DFT results

Zn5In2S8 (I-4m2) (+1.6% uniaxial strain along [110]) was studied in PET-OMat-S+D3(BJ) (machine-learned potential), where its volume equals 21.4 Å³/atom.
ordered Hg0.5Zn0.5Se (Pmc21) was studied in HSE06, where its volume equals 26.2 Å³/atom.
Within LDA, AgSn2Sb (P4/mmm) is found to have a volume of 25.0 Å³/atom.
Within HSE06, RbCuMnTe2 (I-4m2) (+1.2% uniaxial strain along [001]) is found to have a volume of 30.3 Å³/atom.